AuPdTe4 [P2/m] by r2SCAN+rVV10 -> Bader partial charge averaged over Pd sites -0.14 e, Bader partial charge averaged over Au sites -0.28 e, Bader partial charge averaged over Te sites 0.11 e
RuCaF6 [C2/m] by r2SCAN+rVV10 -> Bader partial charge averaged over Ca sites 1.73 e, Bader partial charge averaged over Ru sites 2.22 e, Bader partial charge averaged over F sites -0.66 e